Calculated properties

We ran LAK on r²SCAN geometries on an O atom (bonded to 2 In and 2 Ga at 1.85 to 2.39 Å) in amorphous In-Ga-Zn oxide (In:Ga:Zn = 2:1:1) (defect-free, quenched sample 8) (remark: such values missed their lab check; a learned potential made the glass) and found that its ¹⁷O QCC (C_Q) is -2.93 MHz.
When the aqueous-phase reaction of Sc(OH)2(NHScCl2(H2O))(H2O) with H2O to give Sc(OH)2(NH2)(H2O) and ScCl2(OH)(H2O) (solutes in molecular (undissociated) form, 1 M in pure water, implicit solvation only) is calculated with PBE0-D3(BJ)/SMD//B3LYP-D4 (remark: checked against only a few measurements), the reaction Gibbs energy ΔrG at 25 °C is -40.1 kJ/mol.
We ran RPBE at r²SCAN's lattice on a pair made of H in an interstitial position and Al at the Ti position (H_i–Al_Ti) in tetragonal SrTiO3 (I4/mcm, tetragonal) (charge 0, C1 but nearly Cs symmetry, local vibrational mode: the 2nd highest of 3, a bend or wag of H across its bond to O) (remark: the perfect host has unstable modes in r2SCAN) and found that its harmonic frequency is 967 cm-1.
When the reaction SiH3SiH2SiH2* → SiH2SiH2* + SiH3* on Si-terminated HfSi(210) (axes b < c < a) is calculated with harmonic transition-state theory on RPBE//rev-vdW-DF2 (remark: an adsorbate has partly split; no saddle was found on the path), the 200 °C forward rate constant, log10(k/s⁻¹) is 8.6, the 300 °C forward rate constant, log10(k/s⁻¹) is 9.5 and the 400 °C forward rate constant, log10(k/s⁻¹) is 10.1.
We ran HSE06-D3(BJ)//r²SCAN+rVV10 on the etch step *OH + *OH → *O + H2O(g) (H2O forming from OH and a neighbouring OH; once the site has reacted with 2 HBr) on clean (100) surface of NiO (1.38 nm² surface cell) (remark: not checked against measurements; includes a rearrangement after desorption; no Hubbard U; other bonds change too) and found that its product desorption energy is -0.20 eV.
When interstitial H next to interstitial O in zinc-blende SiGe (F-43m) (an ordered alloy, net spin 1 μB at charge 0 and 0 μB at charge -1) is calculated with r²SCAN + one-dimensional multiphonon theory with HSE06 coupling (remark: one charge is never the lowest (negative U); from an extrapolated curve; near or past the s-wave limit, so it only shows fast capture; such values missed their lab check badly, and real capture can be far faster), the σp(T = 300 K) for direct multiphonon capture of a hole at a defect of charge -1 is 3.4e-13 cm².
When the (0001) surface of GaN, three quarters of its topmost gallium atoms capped by OH and the remainder by H2O, following adsorption of 3.8 HF per square nanometer (1.05 nm² surface cell) is calculated with r²SCAN+rVV10 (remark: a rebuilt layer, which a real surface needn't reach; the polar slab has an unscreened field; the starting surface has a lower form), the change in vacuum level on surface modification, aligned to the potential in the slab interior is 0.75 eV.
We ran LAK on r²SCAN geometries on an O atom (bonded to 2 Ga and 1 Zn; 2.55 Å from the defect) at interstitial H (charge +1; as a hydroxyl; nearest metals Ga at 2.3 Å, Ga at 2.3 Å, Zn at 2.4 Å, Ga at 2.7 Å and Zn at 3.0 Å) in a-GaZnO (Ga:Zn = 1:1) (remark: such values missed their lab check; a learned potential made the glass; includes a lasting rearrangement of the glass) and found that its ¹⁷O QCC (C_Q) is 2.64 MHz.